crystal, space group, case, functional, remark, result
Si(001)-(2×1):Cl at an in-plane strain of −3.0%, -, "reaction Ge (second layer) + Si (top layer) → Ge (top layer) + Si (second layer) (direct exchange between the top two layers; the two bonded atoms swap places directly, with no adatom or vacancy to help), 2.22 nm² cell", r2SCAN+rVV10, -, ZPE correction to the reaction energy 0.00 eV
addition channel of the gas-phase WOF4 + SiH4 reaction leading to WH(SiH3O)F4, -, -, CCSD(T)//ωB97X-D3(BJ), "not checked against measurements; its basis overbinds saddles with such heavy atoms, so the barrier is probably too low", enthalpy of the singlet transition state relative to the separated reactants at 298 K 114.2 kJ mol⁻¹
the gas-phase dissociation C2HF⁻ → CF⁻ + CH, -, parent molecule: fluoroacetylene, ωB97M-V//ωB97X-D3(BJ), not checked against measurements; the ion is at best metastable, ΔE_diss(0 K) 6.73 eV
InGaZnO4 (amorphous), -, "O atom (bonded to 1 In and 2 Ga at 1.87 to 2.29 Å), defect-free, quenched sample 4", r2SCAN with semicore states, such values missed their lab check; a learned potential made the glass, ¹⁷O quadrupole coupling constant (C_Q) 4.84 MHz
Pd replacing one Si atom in the outermost atomic layer of the Si-terminated (112) surface of tetragonal MoSi2, -, -, rev-vdW-DF2, "metastable, as the impurity lies lower away from the site", h_Pd above the clean-surface top atomic plane 0.33 Å; displacement Δr of Pd from its nominal lattice site 0.38 Å; distance between Pd and the closest Si atom 2.50 Å; distance between Pd and the closest Mo atom 2.73 Å; QTAIM charge of Pd -0.39 e; maximum host-atom displacement Δr_max 0.20 Å
MoOI2 on O/Mo(110) at an O precoverage of 10.7 atoms/nm², -, 1.12 nm² cell, RPBE//rev-vdW-DF2, "the same calculation in rev-vdW-DF2 missed its lab check on clean surfaces; the layer rearranges into a higher form than its reference, and a lower one may exist; an adsorbed state may be short-lived; the layer has a lower arrangement that the search missed", ΔE_ads (negative for stable adsorption) -1.60 eV; adsorption energy difference from the bare surface (positive if weaker) 2.58 eV
monoclinic HfO2(-111) fluorinated to 18.3 F atoms/nm², -, "intact adsorbed HfCl4, coverage 0.76 per nm²", r2SCAN on r2SCAN+rVV10 geometries, "the surface is metastable, as it has a lower form; partly dissociated, with a bond stretched by over 18%; a bond of the surface opens", adsorption-induced vacuum level shift ΔE_vac (relative to the surface without adsorbate) 0.31 eV
low-cristobalite SiO2 (101) facet terminated by single silanols at 4.9/nm², -, "Si atom (in a molecule with no bond to the surface; bonded to 2 H and 2 N) of intact adsorbed SiH2(NEt2)2, coverage 0.61 per nm²", HSE06 ΔSCF on r2SCAN+rVV10 geometries, "its lab check passed, but had no case like this", "Si 2p3/2 binding energy (referenced to the vacuum level of the adsorbate-free surface, calibrated to one measured line) 106.64 eV; Si 2p3/2 core-level shift with respect to the substrate line -2.05 eV"
amorphous phase of In-Ga-Zn-O with 5:1:6 cation stoichiometry, -, "O atom (bonded to 1 In, 1 Ga and 2 Zn; 2.98 Å from the defect) at an O vacancy holding one H (charge +1; as H on metal; the missing O was bonded to 1 In, 1 Ga and 2 Zn; nearest metals Zn at 1.9 Å, In at 2.0 Å, Ga at 2.9 Å, Zn at 3.5 Å and Zn at 3.6 Å)", r2SCAN, "such values missed their lab check; a learned potential made the glass; includes a lasting rearrangement of the glass; the sign means little, as η is near 1", ¹⁷O quadrupole coupling constant (C_Q) -2.94 MHz; EFG asymmetry parameter η 0.92
the reaction CH2CHCCH* + O* → CHCHCCH* + OH* on Ru(10-15), -, -, harmonic transition-state theory on optB88-vdW//rev-vdW-DF2, the same calculation in rev-vdW-DF2 missed its lab check on barriers, "log10 of the forward rate constant in s⁻¹ at 200 °C, per site at unit coverages -1.8; log10 of the forward rate constant in s⁻¹ at 300 °C, per site at unit coverages 0.7; log10 of the forward rate constant in s⁻¹ at 400 °C, per site at unit coverages 2.5; log10 of the reverse reaction rate per site in s⁻¹ at unit coverages and 300 °C 2.7"
amorphous In-Ga-Zn oxide (In:Ga:Zn = 4:2:3), -, "O atom (bonded to 2 In, 1 Ga and 1 Zn; 2.26 Å from the defect) at an O vacancy holding one H (charge +1; as H on metal; the missing O was bonded to 2 In and 2 Ga; nearest metals Ga at 1.8 Å, Ga at 2.1 Å, In at 2.5 Å, In at 2.5 Å and Zn at 3.2 Å)", r2SCAN, such values missed their lab check; a learned potential made the glass, ¹⁷O quadrupole coupling constant (C_Q) 2.81 MHz; EFG asymmetry parameter η 0.71
Σ17(223)[1-10] STGB in diamond-cubic Si, -, -, PBEsol, not checked against measurements; a lower structure may exist; the cut leaves faces that lie above the crystal's plain ones; may depend on the cell's size, W_sep (work of separation) 2.59 J/m²
a 2-atom Ir cluster on bare rutile TiO2(110), -, lowest flat-lying form, r2SCAN+rVV10, depends on the slab's thickness, r_min(Ir-Ir) within the cluster 2.54 Å; shortest distance to a surface O atom 1.95 Å; Bader charge transfer from the cluster to the support (positive when the cluster loses electrons) 0.43 e; Hirshfeld-partitioned net spin moment on the supported cluster 0.0 Bohr magnetons; energy to detach the cluster from the support with its shape held frozen (positive if bound) 4.59 eV
bare Cu(111), -, "reaction imidazole → N2C3H3* + H* (by N-H scission), 0.88 nm² cell, gas at 10 Pa", transition-state theory on rev-vdW-DF2//r2SCAN+rVV10, this method missed its lab check on sticking probabilities; with estimated vibrations, decadic logarithm of the rate coefficient in s⁻¹ for reaction out of the adsorbed state at 250 °C 1.3
B-niobium(V) oxide, C2/c, molybdenum at an interstitial site (Mo(i)), r2SCAN with HSE06 band edges, a lower state may be missing; the guest may have taken a host atom's site; an unsure finite-size correction, ZPL (h⁺ capture at q = +5) 2.29 eV; E_rel (h⁺ capture at q = +5) 1.29 eV; PL band width W(300 K) for hole capture by the +5 state 0.74 eV
wurtzite ZnO with Mg on 41.7% of the cation sites, -, "stress-free, one quasi-random Zn28Mg20O48 cell, single domain", r2SCAN+rVV10, -, clamped-ion contribution to the piezoelectric constant e33 -0.44 C m⁻²; internal-strain contribution to the piezoelectric constant e33 1.93 C m⁻²; clamped-ion elastic constant C33 288 GPa
Si28B6P4O75 model of BPSG with three B and two P for every 14 Si, -, "reaction B-O + HF → B-F + H-O of one molecule with one B-O bond, at one 1.36 Å bond picked as typical, with the attacked B bonded to 3 O, and the leaving O to 1 B and 1 Si at an angle of 124° to the bond", r2SCAN+rVV10, the glass is a bond-switching model, ZPE correction to the energy of the unreacted molecule next to the bond (relative to the free gas and bare glass) 0.07 eV
"Ir(111), with a quarter layer of O in fcc hollows (2×2)", -, "O atom (bonded to H and C, and to Ir of the surface) of intact adsorbed hexafluoroacetylacetone (enol), coverage 0.98 per nm²", PBEsol ΔSCF on r2SCAN+rVV10 geometries, not checked against measurements; a bond of the surface opens, "core-level O 1s binding-energy shift (relative to O bonded to H and C in gaseous Hhfac, after adding the adsorbate-free surface's work function) -1.96 eV"
"single Pt atom on freestanding graphene with a H-terminated four-atom hole (one C and its three neighbours), one H on each of 6 rim atoms", -, -, RPBE on r2SCAN+rVV10 geometries, not checked against measurements; an electronic state is unsure; leaving the opening costs more, through-sheet diffusion barrier from where the atom lands 0.80 eV
4H-SiC, P63mc, "interstitial F, 4H polytype, charge -1, no free-carrier scattering, 1e20 defects/cm³, 300 K, relaxation-time approximation", PBEsol (partly with r2SCAN force constants) + T-matrix and Boltzmann transport, "the same calculation in r2SCAN missed its lab check on dopants that give free carriers; the defect's scattering is probably a little low; from a small supercell, whose images affect the defect strongly", phonon frequency at 50% cumulative lattice thermal conductivity 3.9 THz; phonon mean free path at 50% cumulative thermal conductivity 950 nm
surface reaction Ti(NH)Br2(ads) → Ti(HBr)NBr(ads) on TiN(100) with N/Ti termination, -, -, rev-vdW-DF2, this method missed its lab check, activation energy from the adsorbed reactant 2.94 eV
the aqueous cleavage of the Ge-H bond of GeH(GeH3)F-H (a cluster model of germanium) by HF, -, "3 further explicit waters, etchant at 1 mol/L, associative path", r2SCAN-D4/SMD//B3LYP-D4, this method missed its lab check, "relative Gibbs energy of the pre-reactive complex (25 °C, separated reactants as zero) 24.0 kJ mol⁻¹; relative Gibbs energy of the intermediate adduct (25 °C, separated reactants taken as zero) 37.3 kJ mol⁻¹; Gibbs energy change from the separated reactants to transition state 2 (Ge–H bond scission accompanied by hydrogen transfer) at 25 °C 105.3 kJ mol⁻¹; product-complex free energy at 25 °C, referenced to the free reactants -3.4 kJ mol⁻¹"
ZrO2, Pca21, "N on O's site, on the 4a site with 3 Zr + 1 O neighbours at a mean 2.23 Å", r2SCAN, -, "m_loc(N), q = +4, PAW-sphere projection 0.38 Bohr magnetons; m_loc(N), q = +2, PAW-sphere projection 0.52 Bohr magnetons; m_loc(N), q = 0, PAW-sphere projection 0.54 Bohr magnetons"
bare Rh(111), -, "Cl atom (bonded to Si) of intact adsorbed SiCl2, coverage 1.01 per nm²", RPBE ΔSCF on r2SCAN+rVV10 geometries, "not checked against measurements; at best metastable, as a reacted form is lower", ΔBE(Cl 2p3/2) vs. Cl bonded to Si in SiCl2(g) (adsorbate-free surface work function Φ added) -2.24 eV
bare Cu2O(111), -, "ordered monolayer of the thiol C6H5F9S (R-SH → RS* + H*, R = 1H,1H,2H,2H-perfluorohexyl, H* on a surface anion), 2.15 molecules per nm², 2 per cell", BEEF-vdW on rev-vdW-DF2 geometries, not checked against measurements; a non-stoichiometric surface may be more stable; includes a rearrangement of the surface, "ΔE_rxn per molecule (vs uncoated surface + gas, negative if favourable) -2.16 eV"
wurtzite AlN with Lu on 8.33% of the cation sites, -, "(0001) film at -2% biaxial strain, one quasi-random Al44Lu4N48 cell, single domain", r2SCAN, not checked against measurements, "piezoelectric stress coefficient e33 1.24 C m⁻²; piezoelectric stress coefficient e31 -0.71 C m⁻²; piezoelectric stress coefficient e15 -0.44 C m⁻²; e31,f piezoelectric coefficient of a substrate-clamped film -1.10 C m⁻²"
bimolecular gas-phase abstraction step SiCl3 + MoO2Cl2 → SiCl4 + MoO2Cl, -, -, CCSD(T)//ωB97X-D3(BJ), "the same calculation in ωB97M-V missed its lab check on activation energies; its basis overbinds saddles with such heavy atoms, so the barrier is probably too low", activation enthalpy at 298 K relative to the separated reactants on the doublet surface -3.9 kJ mol⁻¹
"intermediate in the aqueous cleavage of the Ge-Si bond of GeH-Si at a corner of a ten-atom cage cut from silicon and capped with H, as on a (111) face, with Si elsewhere (a cluster model of SiGe) by water", -, "3 further explicit waters, in pure water, direct path with no adduct; at this point: with the bond broken and a new group on the center", B3LYP-D4/C-PCM, -, Ge–Si(leaving group) distance 4.085 Å; germanium–oxygen distance in the new bond 1.915 Å; angle of the new bond relative to the bond to the leaving group 47 deg
H3PO4-promoted Si–N hydrolysis of the silicon nitride model cluster Si(NHSiH3)2(NH2)-NHSiH3 in water, -, "3 further explicit waters, etchant at 1 mol/L, associative path", r2SCAN-D4/SMD//B3LYP-D4, this method missed its lab check, "relative Gibbs energy of the pre-reactive complex (25 °C, separated reactants as zero) -5.6 kJ mol⁻¹; ΔG‡(TS1) vs. separated reactants (Si–O formation, 25 °C) 31.8 kJ mol⁻¹; ΔG(INT1, adduct) at 25 °C relative to separated reactants 8.7 kJ mol⁻¹; ΔG(separated reactants → TS2) at 25 °C with 2 H transfers in TS2 10.6 kJ mol⁻¹; second-intermediate free energy referenced to the free reactants (adduct, 25 °C) -16.1 kJ mol⁻¹; relative Gibbs energy of TS3 (Si-N scission, 25 °C, separated reactants = 0) -11.5 kJ mol⁻¹"
amorphous Ga-Zn-O with Ga:Zn = 5:1, -, "O atom (neighbours Ga at 1.87 Å (which has 4 O), Ga at 1.91 Å (4 O), Ga at 1.93 Å (4 O); 1.81 Å from the defect) at an O vacancy (charge +2; the missing O was bonded to 2 Ga and 2 Zn; nearest metals Ga at 2.2 Å, Ga at 2.4 Å, Zn at 2.5 Å, Zn at 2.7 Å and Ga at 3.0 Å)", r2SCAN, such values missed their lab check; a learned potential made the glass; includes a lasting rearrangement of the glass, ¹⁷O quadrupole coupling constant (C_Q) 4.10 MHz; EFG asymmetry parameter η 0.76
porous OSG (SiCOH) with CH3/Si = 2/3 (Si27C18O45H54 cell), -, "reaction Si-O + H2O → Si-OH + H-O of one molecule with one Si-O bond, at one 1.63 Å bond picked as typical, with the attacked Si bonded to 3 O and 1 C, and the leaving O to 2 Si at an angle of 133° to the bond, with the molecule beside it, before it reacts", r2SCAN+rVV10, the glass is a bond-switching model, distance between the attacked Si and the leaving O 1.64 Å; Si–O_mol distance at the attacked Si 3.67 Å; O(molecule)–H(transferred) distance 0.97 Å; r(leaving O···transferred H) 3.32 Å
"Ge-doped t-Hf0.5Zr0.5O2 (P42/nmc, 18.8% Ge on cation sites)", -, "stress-free, one quasi-random Hf13Zr13Ge6O64 cell", PBEsol, "the same calculation in r2SCAN+rVV10 missed its lab check; the polar phase is strongly distorted; the tetragonal cell is distorted, and is tetragonal only on average", energy above the polar orthorhombic phase (Pca2_1) -32.8 meV per formula unit